First-principles data

* Fm-3m PbS(100) on F-43m ScPdSb(100): r2SCAN+rVV10 with HSE06 band edges VBO (PbS − ScPdSb) -0.758 eV, CBO (PbS − ScPdSb) -0.715 eV
* LaRh2(110)/aluminum(110) interface, lattice match 3: r2SCAN+rVV10 work of interfacial separation 3.94 J/m², minimum interfacial distance 2.36 angstrom, junction contact potential -0.324 eV
* germanium monosulfide (100)/bismuth trifluoride (100) interface: r2SCAN+rVV10 work of interfacial separation 0.469 J/m², minimum interfacial distance 2.75 angstrom, interface dipole potential -0.231 eV
* KNdS2(10-14) with a zinc(0001) overlayer: r2SCAN+rVV10 with HSE06 band edges (remark: this method failed a lab check: a barrier's change between two metals on one substrate; 4f levels left out) barrier height ΦBn 0.802 eV, barrier height ΦBp 2.27 eV